We ran r2SCAN-D4//ωB97X-D3(BJ) on the gas-phase dissociative electron attachment e⁻ + NbCl4(OSiMe3) → NbCl3(OSiMe3) + Cl⁻ (remark: not checked against measurements) and found that its 0 K thermochemical threshold energy is -0.14 eV.